When tetragonal Ca5InPd4 [P4/mmm] is calculated with r2SCAN, the interband ε2 (0.5 eV) is 37, the interband ε2 (0.75 eV) is 35, the interband ε2 (1 eV) is 42, the interband ε2 (1.25 eV) is 28, the interband ε2 (1.5 eV) is 14 and the interband ε2 (2 eV) is 7.0.
We ran r2SCAN on Ca6Mg2Rh [Fm-3m] and found that its interband ε2 (0.5 eV) is 81, its interband ε2 (0.75 eV) is 52, its interband ε2 (1 eV) is 20, its interband ε2 (1.25 eV) is 14, its interband ε2 (1.5 eV) is 8.3 and its interband ε2 (2 eV) is 4.8.
When hexagonal CuSmSn [P6_3mc] is calculated with r2SCAN, the interband ε2 (3 eV) is 11 and the interband ε2 (5 eV) is 10.
We ran r2SCAN on Mg8RuAg2 [C2/m] and found that its interband ε2 (0.5 eV) is 81, its interband ε2 (0.75 eV) is 69, its interband ε2 (1 eV) is 48, its interband ε2 (1.25 eV) is 33, its interband ε2 (1.5 eV) is 26 and its interband ε2 (2 eV) is 19.
We ran r2SCAN on Tl-1212 CaCu2O7Sr2Tl and found that its interband ε2 (3 eV) is 3.8 and its interband ε2 (5 eV) is 1.7.
We ran r2SCAN on orthorhombic Ga3NiRu2 [Cmmm] and found that its interband ε2 (3 eV) is 12 and its interband ε2 (5 eV) is 5.9.
When tetragonal CuLaP2 [P4/nmm] is calculated with r2SCAN, the interband ε2 (0.5 eV) is 31, the interband ε2 (0.75 eV) is 15, the interband ε2 (1 eV) is 9.9, the interband ε2 (1.25 eV) is 10, the interband ε2 (1.5 eV) is 8.0 and the interband ε2 (2 eV) is 9.1.
We ran r2SCAN+rVV10 on rhombohedral Bi3SnTe4Y8 [R-3m] and found that its interband ε2 (3 eV) is 9.1 and its interband ε2 (5 eV) is 9.0.